DFT results

Crystal & Space group & System & Method & Remark & Result \\
\hline
CsAu2As & Fd-3m & - & r2SCAN & - & theoretical band gap 1.53 eV \\
Ge$_2$HfLuTi$_2$ & P4/nmm, no. 129 & - & r2SCAN & - & magnetic moment 0.46 μB per atom \\
CaCuFe$_2$O$_5$ & P2$_1$/m, no. 11 & - & r2SCAN & - & volume 10.5 Å³ per atom \\
B$_2$HfNi$_3$O$_8$ & P2$_1$/c, no. 14 & - & r²SCAN+U & - & bulk modulus 176 GPa \\
Si3O6N2 & Fmm2 & - & r2SCAN & - & theoretical band gap 5.54 eV \\
Pd$_8$Se & Cmmm, no. 65 & - & PBE & - & formation energy -0.07 eV per atom \\
LiDySe2 & R-3m & - & r²SCAN+rVV10 & 4f moments left out & magnetic moment 0.00 μB per atom \\
CaCs$_2$Sn$_4$ & Cmcm, no. 63 & without spin polarization & r2SCAN & - & formation energy -0.39 eV per atom \\